Simulation summary

Within r2SCAN+D3(BJ), monoclinic TiPtTe4 in P2/m is found to have an a-axis lattice constant of 6.050 Å, a unit-cell edge length b of 3.944 Å, a lattice constant c of 6.750 Å, a mass density of 7.768 g/cc, a nearest-neighbor distance averaged over all atoms of 2.719 Å and a conventional-cell β of 90.46 deg.
Within DFT-r2SCAN, tetragonal Ti4FeAu3 in P4/mmm (+0.75% biaxial strain in the (110) plane) is found to have an a-axis lattice constant of 2.906 Å, a lattice constant c of 15.02 Å, a mass density of 10.98 g/cc, a nearest-neighbor distance averaged over all atoms of 2.731 Å, a shortest Fe–neighbor distance in the first coordination shell of 2.530 Å and a longest Fe bond length in the first coordination shell of 2.558 Å.
PbCdS2 in P3m1 (at 1 GPa) was studied in DFT-r2SCAN, where its a-axis lattice constant equals 4.161 Å, its lattice constant c equals 7.811 Å, its mass density equals 5.441 g/cc, its nearest-neighbor distance averaged over all atoms equals 2.600 Å, its shortest S–neighbor distance in the first coordination shell equals 2.524 Å and its longest S bond length in the first coordination shell equals 2.756 Å.
rhombohedral GeAs2Te4 in R-3m (-2% uniaxial strain along [11-20]) was studied in rev-vdW-DF2, where its a-axis lattice constant equals 4.116 Å, its lattice constant c equals 40.00 Å, its mass density equals 6.297 g/cc, its nearest-neighbor distance averaged over all atoms equals 2.888 Å, its shortest As–neighbor distance in the first coordination shell equals 2.842 Å and its longest As bond length in the first coordination shell equals 3.012 Å. Experimentally, unstrained GeAs2Te4 (trigonal, R-3m) has a = 4.083, c = 40.38 Å and a density of 6.26 g/cm³ (X-ray density).
Within DFT-r2SCAN, YNi2B2 in Fddd (-1% uniaxial strain along [001]) is found to have an a-axis lattice constant of 5.841 Å, a unit-cell edge length b of 9.090 Å, a lattice constant c of 9.200 Å, a mass density of 6.199 g/cc, a nearest-neighbor distance averaged over all atoms of 2.104 Å and a shortest Y–neighbor distance in the first coordination shell of 2.798 Å.
Within DFT-r2SCAN, MgTaPtAu in P4mm is found to have an a-axis lattice constant of 2.908 Å, a lattice constant c of 7.850 Å, a mass density of 14.94 g/cc and a nearest-neighbor distance averaged over all atoms of 2.812 Å.
tetragonal MgRuCo2C in P4/mmm was studied in DFT-PBEsol, where its a-axis lattice constant equals 3.775 Å, its lattice constant c equals 3.973 Å, its mass density equals 7.486 g/cc, its nearest-neighbor distance averaged over all atoms equals 2.064 Å, its shortest Ru–neighbor distance in the first coordination shell equals 1.987 Å and its longest Ru bond length in the first coordination shell equals 1.987 Å.
Within DFT-r2SCAN, rhombohedral CoNiGe2Si2 in R3m (+1% biaxial strain in the (0001) plane) is found to have an a-axis lattice constant of 3.903 Å, a lattice constant c of 18.97 Å, a mass density of 6.351 g/cc, a nearest-neighbor distance averaged over all atoms of 2.317 Å, a shortest Si–neighbor distance in the first coordination shell of 2.248 Å and a longest Si bond length in the first coordination shell of 2.389 Å.